Simulation summary

* ordered Mg0.25Zn0.75Se [P-43m], Fe_Zn, ordered alloy: HSE06 (remark: this method missed its lab check on levels) emission width at 300 K (electron capture at charge +1) 0.31 eV